PET-MAD-S 1.6 (machine-learned potential) run on ordered Mg2PdGa0.5Al0.5 (P-6) finished: ΔHf = -0.50 eV/atom